Calculated properties

Crystal  Space group  Case  Method  Remark  Result
CaOBr  -  Se dopant on a Br site ($\mathrm{Se_{Br}}$) in a sheet, 1/8 substitution  HSE  doubtful  CBM depth below vacuum 6.12 eV
bcc Ti  -  -  GGA-PBEsol  -  density of states within about 0.4 eV of the Fermi energy 2.180 states/eV per atom
Ti$_2$Hf$_3$S$_5$Se$_5$  Cm  2D form, 1L  HSE06+D3(BJ)  -  computed direct gap E$_g$,dir 0.896 eV
Ir$_2$Y  P6$_3$/mmc  Ta dopant on an Y site ($\mathrm{Ta_{Y}}$), Ta doping level: 25%  WC  -  density of states within about 0.4 eV of the Fermi energy 0.697 states/eV per atom
CrCuO$_2$  Cmcm  Cd dopant on a Cu site ($\mathrm{Cd_{Cu}}$), 1/8 substitution  r²SCAN  doubtful: it includes the strain energy of another functional's geometry  substitution energy 1.21 eV
BiCaO$_3$  P2$_1$/c  -  r²SCAN  -  computed direct gap E$_g$,dir 1.618 eV
Ga$_2$Cu$_5$Au  I4/mmm  neutral Cu on the Ga site ($\mathrm{Cu_{Ga}}$), 32-atom cell, μ$_i$ = μ$_i$(pure element)  HSE  doubtful: it includes the strain energy of another functional's geometry  energy of formation 0.23 eV
Th$_2$NAsO  P3m1  neutral Th vacancy ($\mathrm{V_{Th}}$) (next to 3 N and 1 O), 30-atom cell, μ$_i$ = μ$_i$(pure element)  SevenNet-l3i5 (machine-learned potential)  -  energy of formation 6.73 eV